Computed values

formula  symmetry  case  method  average outward displacement of the defect's nearest neighbors [Å]  largest host-atom relaxation distance [Å]
Pd<sub>5</sub>InP (palladium indium phosphide)  P4/mmm  neutral palladium antisite on the phosphorus site (Pd<sub>P</sub>), 28 atoms/cell  DFT-PBE  0.135  0.135
SrSc<sub>2</sub>HfGe<sub>2</sub> (strontium scandium hafnium germanide)  I4mm  neutral germanium-site vacancy (V<sub>Ge</sub>) (9-fold site), 30 atoms/cell  DFT-PBE  0.044  0.546